Simulation summary

non-crystalline SiO2 with 4.1 surface OH groups per square nanometer, NH3 adsorbed on a full inhibitor layer of bis(dimethylamino)dimethylsilane (bound by SiMe2(NMe2)2 + H* → SiC4H12N* + C2H7N; 2.1 per nm²), 1.45 nm² supercell, gas pressure 10 Pa by transition-state theory on rev-vdW-DF2//r²SCAN+rVV10 (remark: r2SCAN+rVV10 missed its lab check on layers' densities and losses; one patch of a glass that a learned potential made; the slab has a lower form) -> log10(equilibrium coverage) of the molecularly adsorbed species at 250 °C, as a fraction of sites and with reactions neglected -8.7
amorphous Si3N4 with 4.3 NH2 and 4.3 NH per nm², H2O adsorbed on a full inhibitor layer of acetic acid (bound by AcOH + NH2* → C2H3O2* + NH3; 4.3 per nm²), 1.16 nm² cell, gas at 10 Pa by transition-state theory on optB88-vdW//r²SCAN+rVV10 (remark: r2SCAN+rVV10 missed its lab check on layers' densities and losses; one patch of a glass that a learned potential made; the slab has a lower form) -> log10(equilibrium coverage) of the molecularly adsorbed species at 250 °C, as a fraction of sites and with reactions neglected -6.2
amorphous Al2O3 with 7.2 OH per nm², tetrakis(dimethylamido)molybdenum adsorbed on a full inhibitor layer of aniline (bound by aniline + OH* → C6H6N* + H2O; 4.5 per nm²), 1.11 nm² cell, gas at 10 Pa by transition-state theory on rev-vdW-DF2//r²SCAN+rVV10 (remark: not checked against measurements; one patch of a glass that a learned potential made; the slab has a lower form; with estimated vibrations) -> log10(equilibrium coverage) of the molecularly adsorbed species at 250 °C, as a fraction of sites and with reactions neglected -10.0
bare Mo(110) surface, MoCl5 adsorbed on a full inhibitor layer of isopropanol (bound by iPrOH → C3H7O* + ½ H2; 3.9 per nm²), 1.54 nm² supercell, gas pressure 10 Pa by transition-state theory on optB88-vdW//r²SCAN+rVV10 (remark: not checked against measurements; the inhibitors move aside, over an unknown barrier; with estimated vibrations) -> log10(equilibrium coverage) of the molecularly adsorbed species at 400 °C, as a fraction of sites and with reactions neglected 0.0
Cu2O(100) with a bridging OH density of 5.6 nm⁻², as a model of the native oxide on Cu, MoCl5 adsorbed on a full inhibitor layer of (dimethylamino)trimethylsilane (bound by SiMe3(NMe2) + H* → SiC3H9* + C2H7N; 2.8 per nm²), less one molecule per cell,, 1.43 nm² supercell, gas pressure 10 Pa by transition-state theory on r²SCAN+rVV10 (remark: not checked against measurements; with estimated vibrations) -> log10(equilibrium coverage) of the molecularly adsorbed species at 400 °C, as a fraction of sites and with reactions neglected 0.0
TiN (100), bare, Si2Cl6 adsorbed, 1.16 nm² supercell, gas pressure 10 Pa by transition-state theory on optB88-vdW//r²SCAN+rVV10 (remark: not checked against measurements; the adsorbed molecule has a nearly broken bond) -> log10(equilibrium coverage) of the molecularly adsorbed species at 250 °C, as a fraction of sites and with reactions neglected 0.0
bare W(110) surface, HfCl4 adsorbed on a full inhibitor layer of benzenethiol (bound by PhSH → C6H5* + S* + ½ H2; 2.0 per nm²), less one molecule per cell,, 1.48 nm² supercell, gas pressure 10 Pa by transition-state theory on r²SCAN+rVV10 (remark: not checked against measurements; with estimated vibrations) -> log10(equilibrium coverage) of the molecularly adsorbed species at 250 °C, as a fraction of sites and with reactions neglected 0.0
amorphous HfO2 with 6.7 OH per nm², tetrakis(ethylmethylamido)hafnium adsorbed on a full inhibitor layer of butanethiol (bound by BuSH + OH* → C4H9S* + H2O; 3.3 per nm²), less one molecule per cell,, 1.19 nm² cell, gas at 10 Pa by transition-state theory on rev-vdW-DF2//r²SCAN+rVV10 (remark: not checked against measurements; one patch of a glass that a learned potential made; with estimated vibrations) -> log10(equilibrium coverage) of the molecularly adsorbed species at 250 °C, as a fraction of sites and with reactions neglected -7.7
ruthenium (0001) surface with an ordered (2×2) oxygen adlayer in hcp hollows at 1/4 monolayer coverage, MoOCl4 adsorbed, 1.01 nm² supercell, gas pressure 10 Pa by transition-state theory on r²SCAN+rVV10 (remark: not checked against measurements) -> log10(equilibrium coverage) of the molecularly adsorbed species at 250 °C, as a fraction of sites and with reactions neglected 0.0
hydroxylated monoclinic ZrO2(-111), with 4.5 bridging OH per nm², tetrakis(dimethylamido)hafnium adsorbed on a full inhibitor layer of acetic acid (bound by AcOH + OH* → C2H3O2* + H2O; 4.5 per nm²), less one molecule per cell,, 1.33 nm² cell, gas at 10 Pa by transition-state theory on rev-vdW-DF2//r²SCAN+rVV10 (remark: not checked against measurements; with estimated vibrations) -> log10(equilibrium coverage) of the molecularly adsorbed species at 250 °C, as a fraction of sites and with reactions neglected -14.4
amorphous MoO3 with 4.1 OH per nm² (a model of molybdenum's native oxide), carrying the product of Mo(CO)6 → Mo(CO)5* + CO, H2 adsorbed, 1.46 nm² supercell, gas pressure 10 Pa by transition-state theory on optB88-vdW//r²SCAN+rVV10 (remark: not checked against measurements; one patch of a glass that a learned potential made; the precursor's own reaction is doubtful) -> log10(equilibrium coverage) of the molecularly adsorbed species at 250 °C, as a fraction of sites and with reactions neglected -7.6
bare Pt(111) surface, HfCl4 adsorbed on a full inhibitor layer of ethanol (bound by EtOH → C2H5O* + ½ H2; 4.2 per nm²), 1.67 nm² supercell, gas pressure 10 Pa by transition-state theory on optB88-vdW//r²SCAN+rVV10 (remark: not checked against measurements; the reference layer relaxed to a lower form; with estimated vibrations) -> log10(equilibrium coverage) of the molecularly adsorbed species at 250 °C, as a fraction of sites and with reactions neglected -0.3
a-WO3 with 4.1 OH/nm² (W native oxide model), dimethylbis(methylcyclopentadienyl)hafnium adsorbed, 1.46 nm² supercell, gas pressure 10 Pa by transition-state theory on rev-vdW-DF2//r²SCAN+rVV10 (remark: not checked against measurements; one patch of a glass that a learned potential made) -> log10(equilibrium coverage) of the molecularly adsorbed species at 250 °C, as a fraction of sites and with reactions neglected -6.4